Task: estimate the MS0 result for Ag3Au2Mg2(100) surface (C2/m) (4.4 Å film).
Answer: mean density of states in a window of roughly ±0.2 eV centred on EF 0.294 states/eV per atom

Q: What does r2SCAN give for the (010) surface of Y2PtSi (Amm2) (9.9 Å film)?
A: The mean density of states in a window of roughly ±0.2 eV centred on EF is 0.776 states/eV per atom.

Task: estimate the r2SCAN result for C5Ta3V2(110) surface (I4/mmm) (8.7 Å film).
Answer: mean density of states in a window of roughly ±0.2 eV centred on EF 0.529 states/eV per atom

Task: estimate the r2SCAN result for a (001) slab of BiNbZr3 (about 11 Å thick (on the ordered crystal's own axes), with Sn for the outermost Bi).
Answer: mean density of states in a window of roughly ±0.2 eV centred on EF 1.196 states/eV per atom

Q: What does rev-vdW-DF2 give for Ge2IrLa (Cmcm)?
A: The mean density of states in a window of roughly ±0.2 eV centred on EF is 0.522 states/eV per atom.

Q: What does HSE12 give for Cu3Ge2La(10-10) surface (P63/mmc) (3.5 Å film) (remark: doubtful)?
A: The mean density of states in a window of roughly ±0.2 eV centred on EF is 0.307 states/eV per atom.

Task: estimate the optPBE-vdW result for Ga3Mg3PdPt2 (P-62m).
Answer: mean density of states in a window of roughly ±0.2 eV centred on EF 0.376 states/eV per atom

Q: What does HSE06 give for a (10-10) film of Y3CuAl5 (about 12 Å thick (on the ordered crystal's own axes), with Lu for the outermost Y)?
A: The mean density of states in a window of roughly ±0.2 eV centred on EF is 0.313 states/eV per atom.

Q: What does HSE06+D3(BJ) give for CS2V2 (P-3m1)?
A: The mean density of states in a window of roughly ±0.2 eV centred on EF is 0.244 states/eV per atom.

Q: What does PBEsol give for CoCu2 (P-6m2)?
A: The mean density of states in a window of roughly ±0.2 eV centred on EF is 0.791 states/eV per atom, the spin polarisation of the electronic states near the Fermi level is -55.89 % and the largest on-site spin moment is 1.560 μB.

Q: What does HSE06 give for Nb5Ta2 (I4/mmm)?
A: The mean density of states in a window of roughly ±0.2 eV centred on EF is 1.203 states/eV per atom.

Task: estimate the PBEsol result for the (0001) surface of Hf3ZrIn3 (P63/m) (7.5 Å film).
Answer: mean density of states in a window of roughly ±0.2 eV centred on EF 1.153 states/eV per atom

Task: estimate the MS1 result for a (111) slab of TeTi3 (about 7 Å thick).
Answer: mean density of states in a window of roughly ±0.2 eV centred on EF 1.387 states/eV per atom

Task: estimate the r2SCAN+SOC result for CaRhZn(010) surface (Pnma) (6.6 Å film).
Answer: mean density of states in a window of roughly ±0.2 eV centred on EF 0.457 states/eV per atom

Q: What does HSE06 give for Ti2InN (R-3m)?
A: The mean density of states in a window of roughly ±0.2 eV centred on EF is 0.400 states/eV per atom and the Fermi-surface average of vF is 3.502 10⁵ m/s.

Task: estimate the HSE06 result for the (10-10) surface of Y3ZnAl2 (P-3m1) (4.4 Å film).
Answer: mean density of states in a window of roughly ±0.2 eV centred on EF 0.578 states/eV per atom